Simulation summary

Crystal  Functional  Remark  log10 k at 100 °C (high-pressure limit, k in cm³ molecule⁻¹ s⁻¹)  log10 k at 200 °C (high-pressure limit, k in cm³ molecule⁻¹ s⁻¹)  log10 k at 300 °C (high-pressure limit, k in cm³ molecule⁻¹ s⁻¹)  log10 k at 400 °C (high-pressure limit, k in cm³ molecule⁻¹ s⁻¹)
the gas-phase protolysis GeCl(NH2)3 + NH3 → Ge(NH2)4 + HCl  transition-state theory with Eckart tunneling on CCSD(T)//ωB97X-D3(BJ)  the same calculation in ωB97M-V missed its lab check on rates; its basis overbinds saddles with such heavy atoms, so the barrier is probably too low  -18.7  -17.5  -16.8  -16.4